Relaxed structures from a DFT study of the aqueous cleavage of the B-O bond of [BF3-OSiH3]⁻ (a cluster model of borosilicate glass) by acid hydrolysis with H3O⁺; 3 further explicit waters

They can include metastable forms and fragments. Learned potentials proposed many of the starting structures.

The reactants' complex (1 B, 3 F, 12 H, 5 O and 1 Si atoms, singlet), relaxed in B3LYP-D4 in a continuum of water:
22
pbc="F F F"
F -0.905 -0.598 -1.59
B -1.398 -1.022 -0.313
F -0.536 -2.05 0.163
F -2.685 -1.564 -0.508
O -1.409 0.074 0.623
Si -2.458 1.349 0.693
O 2.116 -2.184 -0.644
O 2.424 0.283 0.025
O 0.935 1.454 -1.718
O 0.895 0.339 2.068
H -3.789 0.918 1.187
H -1.874 2.331 1.635
H -2.618 1.97 -0.646
H 2.221 -2.357 -1.593
H 1.156 -2.257 -0.47
H 0.027 0.188 1.619
H 2.382 -0.694 -0.283
H 1.878 0.812 -0.665
H 0.564 2.295 -1.408
H 0.183 0.825 -1.724
H 1.023 -0.425 2.653
H 1.866 0.313 0.895

The products' complex (1 B, 3 F, 12 H, 5 O and 1 Si atoms, singlet), relaxed in B3LYP-D4 in a continuum of water:
22
pbc="F F F"
F 1.472 0.887 2.431
B 1.658 -0.169 1.538
F 2.557 -1.112 2.03
F 2.119 0.332 0.297
O -1.511 0.751 0.553
Si -1.884 2.238 1.198
O 0.332 -0.847 1.355
O 1.106 -0.766 -2.103
O 0.292 -2.718 -0.377
O -1.428 0.294 -2.026
H -0.947 3.278 0.706
H -3.27 2.621 0.833
H -1.761 2.094 2.665
H -1.515 0.624 -0.448
H 0.333 -1.645 0.7
H -0.416 -0.213 1.067
H 1.665 -0.793 -2.895
H 1.622 -0.292 -1.423
H 0.947 -3.417 -0.221
H 0.632 -2.2 -1.146
H -0.51 -0.043 -2.164
H -1.494 1.094 -2.571
